* TiCl4 (P21/c): RPBE//rev-vdW-DF2 (remark: not checked against measurements; has imaginary modes) free energy of formation at 200 °C from solid titanium and Cl$_{2}$ gas at 1 bar, with harmonic phonons -1.301 eV per atom, free energy of formation at 300 °C from solid titanium and Cl$_{2}$ gas at 1 bar, with harmonic phonons -1.246 eV per atom, free energy of formation at 400 °C from solid titanium and Cl$_{2}$ gas at 1 bar, with harmonic phonons -1.193 eV per atom
* amorphous In-Ga-Zn oxide (In:Ga:Zn = 1:1:2), O atom (bonded to 1 Ga and 2 Zn at 1.80 to 1.95 Å), defect-free, quenched sample 2: HSE06 on r²SCAN geometries (remark: such values missed their lab check; a learned potential made the glass) ¹⁷O quadrupolar coupling constant C_Q 4.65 MHz
* zinc-blende InP (F-43m), interstitial W: r²SCAN+rVV10 with HSE06 band edges (remark: a lower state may be missing; spin-orbit coupling matters here, and is left out; less sure for a partly filled d or f shell; a charge may not be stable; an unsure finite-size correction) (+4/+3) level relative to the valence band maximum 0.22 eV, (+4/+3) level's depth below the conduction band minimum 1.19 eV
* In in place of one Si atom 2.6 Å below the Si-terminated MnP-type RhSi(011) surface, axes b < a < c: rev-vdW-DF2 signed vertical distance of In above the clean slab's top atoms -2.33 Å, In displacement from the ideal lattice site 0.24 Å, shortest In–Rh distance 2.60 Å, shortest In–Si distance 2.84 Å, Bader charge of the indium atom 0.68 e, maximum atomic displacement d$_{max}$ in the host 0.51 Å
* stepped Ru(10$\bar{1}$5) with one Ru atom at a depth of 3.9 Å replaced by Ni: rev-vdW-DF2 signed vertical distance of Ni above the clean slab's top atoms -3.90 Å, Ni displacement from the ideal lattice site 0.02 Å, shortest Ni–Ru distance 2.62 Å, Bader charge of the nickel atom 0.01 e, maximum atomic displacement d$_{max}$ in the host 0.03 Å
* a free-standing (112) film of 8 cation layers cut from tetragonal (P42/nmc) Hf0.5Zr0.5O2, indexed on a 3.6 × 3.6 × 5.2 Å cell, Hf and Zr in alternate planes, with 3 × (O added as a peroxide) on each face per 37 Å² cell: one-shot HSE06 on r²SCAN+rVV10 orbitals and geometries (remark: not checked against measurements; it may have no barrier to the lower form; rough, as the bare film leaves this phase; only metastable) reaction energy per O added to the bare film as a peroxide from O$_{2}$ (negative if favourable) 0.625 eV
* gas-phase reaction Zr(NHMe)4 → ZrH(NHMe)3 + HN=CH2: CCSD(T)//ωB97M-V (remark: not checked against measurements; the saddle lies below the separated products) one-step enthalpic barrier at 298 K 165.1 kJ mol⁻¹
* C11b WSi$_{2}$ with B substituted on Si sites at the (114)[1$\bar{1}$0] symmetric tilt grain boundary, Γ = 1/0.82 atoms/nm²: r²SCAN (remark: not checked against measurements) solute-induced change in the work of separation per solute atom in the Rice-Wang model, solute staying where cleavage leaves it (negative = embrittling) 0.43 eV, W$_{sep}$(segregated) − W$_{sep}$(clean), as-cleaved solute position 0.08 J/m², E(solute at its as-cleaved free-surface site) − E(solute substituted in bulk WSi$_{2}$) -0.82 eV
* isolated neutral Cr–Zr diatomic system, for the lowest state found, signed by the polarity of the zirconium end: scalar-relativistic r²SCAN μ at 0.25 Å separation 3.96 D, μ at 0.3 Å separation 3.75 D, μ at 0.35 Å separation 2.31 D, μ at 0.4 Å separation 1.64 D, μ at 0.45 Å separation -0.11 D, μ at 0.5 Å separation -2.40 D
* zinc-blende SiGe, interstitial F atom adjacent to an interstitial O atom, an ordered alloy, charge -1, atom: O with 1 Si at 1.63 Å and 1 Ge at 1.82 Å, part of the defect: r²SCAN ΔSCF (remark: such values missed their lab check; one k-point can split like atoms by about 0.3 eV) O 1s XPS chemical shift vs. interstitial O (q = 0) -0.45 eV, initial-state component of the O 1s XPS chemical shift, referenced to the oxygen interstitial in the 0 charge state -0.40 eV, final-state relaxation contribution to the O 1s BE shift (reference: O interstitial at charge 0) -0.05 eV
* disordered RuO$_{2}$ adlayer on Ru(0001) with surface OH coverage of 3.8 per nm² (model of native RuOx on Ru), reaction Hf(NMe2)4 → C8H23HfN4* + H* (by C-H scission; Hf(NMe2)4 = tetrakis(dimethylamido)hafnium) at a full inhibitor layer of acetic acid (bound by AcOH + OH* → C2H3O2* + H2O; 3.8 per nm²), surface cell area 1.57 nm²: r²SCAN+rVV10 (remark: one patch of a glass that a learned potential made) Bader net atomic charge of the reacting Ru at the saddle point 0.97 e, Bader net atomic charge of the reacting O at the saddle point -1.00 e, Bader net atomic charge of the reacting C at the saddle point 0.29 e, Bader net atomic charge of the reacting H at the saddle point 0.44 e
* Al3Ti (I4/mmm), interstitial Al, D022 structure: r²SCAN + transition-state theory with r²SCAN vibrations (remark: this method missed its lab check on diffusion in compounds) log10 D$_{d}$ ∥ c (defect diffusivity in cm²/s, T = 300 °C) -15.1
* O vacancy in the vicinity of the a-Al$_{2}$O$_{3}$/a-HfO$_{2}$ interface, site with 3 Al and 1 Hf neighbors in amorphous Al$_{2}$O$_{3}$, 1.9 Å away from interface 2: HSE06 (remark: one site in one model) integrated spin density in charge state 0 0.00 μ_B, R$_{min}$(Al-Al) across the vacancy (charge 0) 2.49 Å
* vitreous Al$_{2}$O$_{3}$, reaction Al-O + HBr → Al-Br + H-O of one molecule with one Al-O bond, reactant complex, one representative bond of original length 1.74 Å between the attacked Al (bound to 4 O) and the leaving O (bound to 3 Al, at 114° and 116° to the bond): r²SCAN+rVV10 (remark: a learned potential made the glass; other bonds change too) q$_{Bader}$(attacked Al) 2.48 e, net Bader charge on the departing O -1.67 e, atoms-in-molecules (AIM) net charge of the molecule's bromine -0.16 e, Bader effective charge of the H atom that undergoes transfer 0.16 e
* CH$_{3}$NCH/HfN(100) with mixed Hf/N termination: optB88-vdW//rev-vdW-DF2 (remark: the same calculation in rev-vdW-DF2 missed its lab check; the program warned about an electronic state) formation energy taking CH$_{4}$(g), NH$_{3}$(g) and H$_{2}$(g) as reference states 1.43 eV
* isolated neutral Al–Re diatomic system, lowest state identified, atoms colliding head-on, vs. initial relative kinetic energy: scalar-relativistic LDA (remark: not checked against measurements; lacks spin-orbit coupling, which matters here) internuclear separation at closest approach for E = 1 eV 1.785 Å, internuclear separation at closest approach for E = 3 eV 1.697 Å, internuclear separation at closest approach for E = 10 eV 1.520 Å, internuclear separation at closest approach for E = 30 eV 1.290 Å, internuclear separation at closest approach for E = 100 eV 1.021 Å
* TlAu$_{3}$Rb$_{2}$ (Pmma), crystal structure from r²SCAN, cell edges a, b, c in order of increasing length: r²SCAN G/A (ballistic) across (111) 0.0821 ×10¹⁵ S/m²
* H$_{2}$S on clean Ni(111), not dissociated, surface concentration 1.20E14 cm-2: r²SCAN+rVV10 (remark: at best metastable, as a reacted form is lower in r2SCAN+rVV10) surface preparation energy (distortion to the adsorption geometry) 0.11 eV, adsorbate preparation energy 0.02 eV, interaction energy of the deformed adsorbate and surface -1.02 eV, ΔE$_{c}$,nl on adsorption (nonlocal dispersion term) -0.24 eV, change in vibrational zero-point energy (ZPE) due to adsorption 0.07 eV, highest adsorbate harmonic frequency 2468 cm^-1
* amorphous InGaZnO4 of low density (5.24 g/cm³), In atom (with a share of the trapped electrons; neighbours O at 2.12, 2.14, 2.39 and 2.43 Å; nearest metal Ga at 2.64 Å; 1.92 Å from the defect) at an O vacancy (charge 0; the missing O was bonded to 1 In, 1 Ga and 2 Zn; nearest metals Ga at 1.5 Å, In at 1.9 Å, Zn at 2.4 Å, Zn at 2.5 Å and Zn at 3.6 Å): r²SCAN (remark: not checked against measurements; a learned potential made the glass; with the core hole its sign may differ) initial-state chemical shift of the In 1s binding energy from its mean in the defect-free film 0.49 eV, initial-state In 1s core-level shift (CLS) from the same atom's binding energy in the pristine structure 0.18 eV
* Ru solute at the bcc Mo Σ13 (510)[001] STGB, Mo-site substitution, solute areal density 1.32 nm⁻²: PBEsol + Landauer transport (remark: the same calculation in r2SCAN missed its lab check on pure metals' clean boundaries; may not be converged) increase in resistance-area product over the clean boundary 0.003 fΩ m², resistance–area product (RA) 0.564 fΩ m², R̄ 41.8 %, area-normalized Landauer conductance 0.7408 ×10¹⁵ S/m²
* a-In-Ga-O (cation ratio In:Ga = 1:2), Ga atom (with a share of the trapped electrons; neighbours O at 1.87, 1.90 and 1.97 Å; nearest metal In at 2.75 Å; 1.62 Å from the defect) at an O vacancy (charge 0; the missing O was bonded to 2 In and 1 Ga; nearest metals Ga at 1.6 Å, In at 1.9 Å, In at 2.4 Å, Ga at 3.0 Å and Ga at 3.4 Å): r²SCAN (remark: a learned potential made the glass) change in atomic-sphere s occupancy Δn$_{s}$ (same atom, with the defect minus without) 0.09
* a-SiO$_{2}$ with a surface OH coverage of 4.1 per nm², butyl(dimethylamino)dimethylsilane adsorbed, surface cell area 1.45 nm²: r²SCAN+rVV10 (remark: one patch of a glass that a learned potential made; the slab has a lower form) d(N_ads–H_surf), shortest 1.46 Å, max. Δd/d$_{0}$ of the molecule's Si-N bonds on adsorption 4 %, net Bader charge of the adsorbed molecule 0.16 e
* N migration at Cu(111) (toward the bulk), nitrogen at 2.0 atoms per nm², moving from its lowest energy minimum at depths up to 2.15 Å to its lowest at depths of 2.15 to 4.3 Å: rev-vdW-DF2 zero-point-exclusive overall barrier height 1.68 eV, zero-point energy correction to the barrier -0.01 eV, attempt frequency at 300 °C 6.2e+12 s⁻¹
* aqueous cleavage of the Si-Cl bond of Si(OSiH3)(OH)2-Cl (a cluster model of SiO2 with leftover Cl) by HF, extra explicit waters: 3, etchant: 1 M, mechanism: associative: LC-ωPBE-D3(BJ)/SMD//B3LYP-D4 (remark: this method missed its lab check) free energy of the pre-reaction complex with respect to the isolated reactants at 25 °C 19.7 kJ mol⁻¹, free energy of activation from the separated reactants to the first transition state at 25 °C (Si–F bond formation with 2 hydrogen transfers) 45.2 kJ mol⁻¹, G$_{rel}$ of the intermediate (adduct, 25 °C, separated reactants as reference) 24.6 kJ mol⁻¹, free energy of the second transition state (Si–Cl bond breaking) relative to the isolated reactants at 25 °C 27.3 kJ mol⁻¹, Gibbs free energy of the product complex relative to the separated reactants at 25 °C -23.2 kJ mol⁻¹